Q: What does HISS give for a (100) slab of Hf<sub>2</sub>AlSi<sub>2</sub> [#71] (7.7-Å-thick slab)?
A: The computed band gap is 0.00 eV.

Q: What does r2SCAN give for the (110) surface of Hf4TiZn5 [P4/mmm] (6.8 Å film)?
A: The computed band gap is 0.00 eV.

Task: estimate the HSE06 result for a (001) slab of scheelite-type LiScF<sub>4</sub> (7.5-Å-thick slab).
Answer: computed band gap 8.50 eV

Q: What does GW (G0W0@r²SCAN) give for a (100) slab of KLi<sub>2</sub>SbSe<sub>4</sub> [#121] (7.0-Å-thick slab)?
A: The computed band gap is 4.40 eV.